Computed values

Within r²SCAN+rVV10, a (10-10)-oriented surface of trigonal ordered Mg0.5Hg0.5Se0.5S0.5 in P3m1, no. 156 is found to have a surface energy of 0.45 J/m2.
A (01-11)-oriented surface of trigonal Ti4Al2ON in P-3m1, no. 164 was studied in r2SCAN meta-GGA, where its surface energy equals 1.92 J/m2.
A (11-1)-oriented surface of monoclinic BeSnAsP in Cc, no. 9 was studied in r2SCAN meta-GGA (remark: may be polar), where its surface energy equals 1.03 J/m2.
Within r2SCAN meta-GGA, a (101)-oriented surface of aragonite-type LaBO3 is found to have a surface energy of 0.82 J/m2.